## aqueous cleavage of the Si-O bond of Si(OH)-O at a corner of the cage Si4O6, whose other corners bear H (a cluster model of SiO2) by water (helped by H3PO4), 3 extra explicit H2O, [etchant] = 1 M, associative pathway
ωB97M-V/SMD//B3LYP-D4 results
remark: this method missed its lab check
electronic energy of the reactant complex relative to the separated reactants: -39.3 kJ/mol
electronic energy of the first transition state relative to the separated reactants (Si-O forms): -22.3 kJ/mol
electronic energy of the intermediate relative to the separated reactants (adduct): -34.0 kJ/mol
electronic energy of the second transition state relative to the separated reactants (Si-O breaks and 2 H transfers): 4.4 kJ/mol
electronic energy of the product complex relative to the separated reactants: -100.0 kJ/mol

## aqueous HF etching of the Ge-O bond in a Ge(GeH3)(OH)2-OGeH3 cluster modelling native germanium oxide, 3 extra explicit H2O, [etchant] = 1 M, associative pathway
ωB97M-V/SMD//B3LYP-D4 results
remark: this method missed its lab check
electronic energy of the reactant complex relative to the separated reactants: -41.9 kJ/mol
electronic energy of the first transition state relative to the separated reactants (Ge-F forms): -4.6 kJ/mol
electronic energy of the first intermediate relative to the separated reactants (adduct): -52.4 kJ/mol
electronic energy of the second transition state relative to the separated reactants (2 H transfers): -13.1 kJ/mol
electronic energy of the second intermediate relative to the separated reactants (adduct): -21.1 kJ/mol
electronic energy of the third transition state relative to the separated reactants (H transfer): -18.1 kJ/mol

## wet chemical oxidation of the Si-Ge bond in SiGe (cluster model SiH2(GeH3)-GeH3) by aqueous Br2, one-step oxidation pathway at c_etchant = 1 M, model with 3 additional explicit H₂O
ωB97M-V/SMD//B3LYP-D4 results
remark: this method missed its lab check
electronic energy of the reactant complex relative to the separated reactants: -7.0 kJ/mol
electronic energy of the transition state relative to the separated reactants (Si-O forms, Ge-Br forms, Si-Ge breaks, Br-Br breaks and H transfer): 53.5 kJ/mol
electronic energy of the product complex relative to the separated reactants: -313.1 kJ/mol

## aqueous Si(OH)F2-OSiH3 + H3PO4 reaction (Si–O cleavage, SiO2 cluster model), 4 extra explicit H2O, [etchant] = 1 M, associative pathway
ωB97M-V/SMD//B3LYP-D4 results
remark: this method missed its lab check
electronic energy of the reactant complex relative to the separated reactants: -49.3 kJ/mol
electronic energy of the first transition state relative to the separated reactants (Si-O forms): -30.8 kJ/mol
electronic energy of the first intermediate relative to the separated reactants (adduct): -48.4 kJ/mol
electronic energy of the second transition state relative to the separated reactants (H transfer): -22.3 kJ/mol
electronic energy of the second intermediate relative to the separated reactants (adduct): -25.1 kJ/mol
electronic energy of the third transition state relative to the separated reactants (Si-O breaks): -16.9 kJ/mol

## Ge-O bond-breaking step in wet etching of SiGe (modeled by the Ge(SiH3)3-OH cluster) by liquid water, in neat water with 3 additional explicit waters, direct route without adduct formation
ωB97M-V/SMD//B3LYP-D4 results
remark: this method missed its lab check
electronic energy of the reactant complex relative to the separated reactants: -33.1 kJ/mol
electronic energy of the transition state relative to the separated reactants (Ge-O forms, Ge-O breaks and 4 H transfers): 64.8 kJ/mol
electronic energy of the product complex relative to the separated reactants: -33.3 kJ/mol

## the aqueous cleavage of the Si-O bond of Si(OSi(OH)3)2(OH)-OSi(OH)3 (a cluster model of SiO2) by water (helped by H3PO4), 3 further explicit waters, etchant at 1 mol/L, associative path
ωB97M-V/SMD//B3LYP-D4 results
remark: this method missed its lab check
electronic energy of the reactant complex relative to the separated reactants: -74.8 kJ/mol
electronic energy of the first transition state relative to the separated reactants (Si-O forms): -24.7 kJ/mol
electronic energy of the first intermediate relative to the separated reactants (adduct): -26.5 kJ/mol
electronic energy of the second transition state relative to the separated reactants (H transfer): -14.3 kJ/mol
electronic energy of the second intermediate relative to the separated reactants (adduct): -17.0 kJ/mol
electronic energy of the third transition state relative to the separated reactants (Si-O breaks): -5.2 kJ/mol

## the aqueous oxidation of the Ge-Ge bond of Ge(OH)2-Ge on an edge of a ten-atom cage cut from germanium and capped with H, as on a (100) face (a cluster model of germanium) by HO2⁻, 3 further explicit waters, etchant at 1 mol/L, multistep oxidation
ωB97M-V/SMD//B3LYP-D4 results
remark: this method missed its lab check
electronic energy of the reactant complex relative to the separated reactants: -59.2 kJ/mol
electronic energy of the first transition state relative to the separated reactants (Ge-O forms): -40.3 kJ/mol
electronic energy of the intermediate relative to the separated reactants (adduct): -65.3 kJ/mol
electronic energy of the second transition state relative to the separated reactants (Ge-O forms, Ge-Ge breaks, O-O breaks and H transfer): 3.8 kJ/mol
electronic energy of the product complex relative to the separated reactants: -424.0 kJ/mol

## aqueous H2O2 with NH3 oxidizing the Ge-Ge bond of the germanium model cluster GeH(GeH3)(OH)-GeH3, 3 extra waters included explicitly, relative to the preassociated etchant at 1 M, single-step oxidation path
ωB97M-V/SMD//B3LYP-D4 results
remark: this method missed its lab check
electronic energy of the reactant complex relative to the separated reactants: -38.9 kJ/mol
electronic energy of the transition state relative to the separated reactants (2 Ge-O bonds form, Ge-Ge breaks, O-O breaks and H transfer): 48.1 kJ/mol
electronic energy of the product complex relative to the separated reactants: -411.0 kJ/mol